First-principles data

When Cu3As [Pm-3m] is calculated with r2SCAN, the computed smallest direct gap is 0.889 eV.

When Na2PtC6N6 [P-31m] is calculated with r2SCAN (remark: doubtful), the directional harmonic mean hole mass ⟨1/mh*⟩⁻¹ is 3.115 mₑ.

When B6As5Sb [Cm] is calculated with SCAN+rVV10, the directional harmonic mean hole mass ⟨1/mh*⟩⁻¹ is 0.237 mₑ.

We ran HSE06 on Pb3CdSSe3 [Imm2] (+2% uniaxial strain along [100], other dimensions held) and found that its computed bandgap energy is 1.4 eV.

When HgCd₂S₂Te [P3m1] is calculated with r2SCAN, the D_calc is 5.956 g cm⁻³, the average nearest-neighbour interatomic distance is 2.598 angstrom, the lattice constant a is 4.325 angstrom, the unit-cell parameter c is 21.25 angstrom and the Cd-site bond length averaged over the 4 nearest neighbours is 2.637 angstrom.

When RbSbV₂O₆ [I4̄2m] is calculated with rSCAN (remark: doubtful: it includes the strain energy of another functional's geometry), the enthalpy of formation is -2.0 eV per atom.

We ran r2SCAN on Mn₇Si [Fm3̄m] and found that its N(E) within ~0.2 eV of EF is 0.910 states/eV per atom, its spin polarisation near the Fermi level is -55.36 % and its largest local magnetic moment (spin contribution) is 3.710 Bohr magnetons.

When Sr₃PtAl₂InPb₂ [Amm2] is calculated with PET-OMAD-S (machine-learned potential), the frequency of the lowest Γ-point optical mode (negative values denote imaginary frequencies) is 59.55 cm^-1.

When ordered PtSe₁.₇₅Te₀.₂₅ [P3m1] is calculated with LDA (remark: doubtful: it relaxed to a cell whose proportions differ from the given one's by over 8%), the volume per atom is 20 Å³/atom.

When La₅Ga₄ [C2/m] (lattice parameters set to La₅Si₄ values) is calculated with r2SCAN, the N(E) within ~0.2 eV of EF is 0.808 states/eV per atom.

We ran GLLB-SC on Rh4Sb4SeS3 [R3] (+3% biaxial strain in the (0001) plane, other dimensions held) and found that its directional harmonic mean hole mass ⟨1/mh*⟩⁻¹ is 0.374 mₑ.

We ran PET-MAD-S 1.6 (machine-learned potential) on GaBPAs [R3m] ((0001)-plane biaxial strain: +1.2%) (remark: without LO-TO splitting) and found that its ω_max(Γ) is 698 cm^-1.

We ran r2SCAN on Ba4Mg4AsP3O2 [Amm2] (-1.5% biaxial strain in the (010) plane) and found that its volume per atom is 22 Å³/atom.

We ran MN12-SX on VNbO₅ [P4/nmm] (uniaxially strained by +1.5% along [100], zero transverse strain) and found that its computed smallest direct gap is 3.053 eV.

When Ni₉AuSn₂ [P4/mmm] is calculated with r2SCAN, the volume per atom is 13 Å³/atom.

When Sr5N2Se2 [C2/m] (+1.5% biaxial strain in the (001) plane) is calculated with MACE-MPA-0 (machine-learned potential), the volume per atom is 28 Å³/atom.